Computed values

Na3InTe2 in Pn-3m by r²SCAN+rVV10 -> average volume per atom 33.4 Å³ per atom
Mo3CH3 in P3m1 by r2SCAN -> average volume per atom 8.5 Å³ per atom